First-principles data

compound	case	method	remark	shortest Cl–Mo_surf bond distance [angstrom]	max. Cl-Mo bond length (adsorbate-substrate) [angstrom]	height above the topmost non-hydrogen atom of the adsorbate-free surface [angstrom]
bare Mo(110)	Cl atom (bonded to 3 Mo of the surface) of the adsorbed product of the step SiCl4 → SiCl3* + Cl*, coverage 0.89 per nm²	r²SCAN+rVV10	the product may have lower forms	2.49	2.57	1.9